First-principles data

amorphous InGaZnO_x (In/Ga/Zn molar ratio 4/1/1), In atom (with a share of the trapped electrons; neighbours O at 2.18, 2.21, 2.21, 2.25 and 2.36 Å; nearest metal In at 2.89 Å; 3.93 Å from the defect) at interstitial H (charge -1; as a hydroxyl; nearest metals In at 2.6 Å, In at 2.7 Å, In at 2.8 Å, Zn at 3.2 Å and In at 3.2 Å) by HSE06 ΔSCF on r²SCAN geometries (remark: not checked against measurements; a learned potential made the glass; it may ionize in a larger cell; metals trap two of the electrons, and in HSE06 such forms are almost never as stable as charge +1; without the cell's charged background, about 0.2 eV higher per unit of positive charge) → In 3d core-level shift (CLS) from the mean In binding energy in the pristine film -0.20 eV
H-H bond scission in adsorbed H2 to give 2 H* on Mo(321) precovered by 7.2 Br nm⁻², cell cross-section 1.11 nm^2 by rev-vdW-DF2 (remark: not checked against measurements) → ΔE_rxn (species adsorbed separately) -1.26 eV
wurtzite ZnS with Mg on 41.7% of the cation sites, stress-free, one quasi-random Zn28Mg20S48 cell by HSE06 hybrid DFT (remark: this method missed its lab check) → theoretical bandgap energy (counting any defect levels) 3.78 eV
bilayer WSSe with the Se–Se interface (S–W–Se/Se–W–S) and AbA BcB stacking, strain: -2% biaxial, stacking order: bottom → top, anions: uppercase by r²SCAN+rVV10 (remark: not checked against measurements) → perpendicular distance between facing atomic planes of neighbouring layers 3.359 Å, potential step (top vacuum minus bottom vacuum) -28.6 mV, rigid-layer shear mode frequency 13.7 cm^-1, rigid-layer breathing mode frequency 25.8 cm^-1, energy splitting of the two highest occupied bands at K 37 meV, V_top − V_bottom (mean electrostatic potential at each layer's atoms) -27.0 mV
amorphous InGaZnO4 with 6.9 OH per nm², surface Ga atom (bonded to 4 O, and to O of the adsorbate; 2.2 Å below the adsorbate-free surface's top heavy atom) beside the adsorbed product of the step O-HfCl3* + H2O → O-HfCl2(OH)* + HCl (earlier: HfCl4 binds at O-H and loses Cl as HCl), coverage 0.86 per nm² by r²SCAN+rVV10 (remark: one small patch, and a learned potential made the glass; the surface is metastable, as it has a lower form; the product may have lower forms) → shortest Ga–O bond length 1.88 Å, longest Ga–O bond 2.00 Å, Ga–O(ads) bond length 1.97 Å
RuTi (No. 221), Ge substitutional on Ti, rich limits from the elemental reference phases or the onset of spontaneous vacancy formation, neglecting secondary compound phases by PBEsol on r²SCAN geometries (remark: not checked against measurements) → heat of solution of bulk germanium at the Ru-rich limit -1.24 eV, heat of solution of bulk germanium at the Ti-rich limit 0.27 eV
germanium (100) surface (2×1) whose dimers each carry one hydrogen atom and one OH group, with all the groups on the same side of the row, Cl atom (bonded to Ge of the surface; accepting an H bond from O) of reacted Cl2 (split into Cl (on Ge) and Cl (with no bond to the surface)), at a coverage of 0.78/nm² by r²SCAN+rVV10 (remark: other products may be lower) → Cl–Ge bond length to the surface 2.22 Å, acceptor···H separation in the H bond accepted from O–H 2.58 Å, Δz above the uppermost heavy atom of the adsorbate-free surface 0.2 Å
zinc-blende InP (No. 216), pair made of a C substitutional on P and a P-on-In antisite, charge -1, C3v symmetry, local vibrational mode: the 4th highest of 6, in a phonon gap by r2SCAN meta-GGA (remark: its lab check passed, but had no case like this) → ¹²C→¹³C isotope shift of the harmonic frequency for the defect's C atom -0.4 cm^-1
Ti (No. 194), freestanding (10-10) thin film (t = 0.76 nm), slab of 6 atomic layers cleaved to leave Ti 0.85 Å above the underlying plane on each face by PBEsol on rescaled r²SCAN geometries (remark: a lower magnetic state may have been missed; the relaxation wasn't fully converged; functionals differ widely on its moments) → electronic density of states at the Fermi energy, N(EF) 1.78 states/(eV atom)
Ta2N (No. 162), Ga substitutional on Ta by r2SCAN meta-GGA → QTAIM atomic charge q(Ga) 0.21 e, Ga site moment, m(Ga) 0 μ_B, Ω_rel 0.0 Å3, shortest Ga-N interatomic distance 2.27 Å, shortest Ga-Ta interatomic distance 2.82 Å
amorphous In-Ga-Zn oxide (In:Ga:Zn = 3:2:1), O atom (bonded to 2 Ga and 2 Zn; to 2 Ga and 1 Zn without the defect; 3.69 Å from the defect) at an O vacancy (charge +2; the missing O was bonded to 1 In and 2 Ga; nearest metals In at 2.3 Å, Ga at 2.3 Å, Ga at 2.4 Å, In at 2.9 Å and In at 3.4 Å) by HSE06 on r²SCAN geometries (remark: such values missed their lab check; a learned potential made the glass; includes a lasting rearrangement of the glass) → ¹⁷O quadrupole coupling constant (C_Q) 2.87 MHz
elementary step *MoOBr2 → *MoBr2 + *O on tetragonal-phase MoSi2(110) with mixed Mo/Si termination by RPBE//rev-vdW-DF2 → forward activation barrier from the adsorbed reactant 0.82 eV